Computed values

B4AlSbAs4 in Cm, +4.5% shear strain between [010] and [001]
functional: WC
remark: doubtful
mean electron mass: 0.39 m_e

SnSiO4 in P-6m2, no. 187
functional: PBEsol
mean electron mass: 0.54 m_e